La₄AuGe (lanthanum gold germanide) [Pnma] by r2SCAN => mean atomic volume 30.4 Å³/atom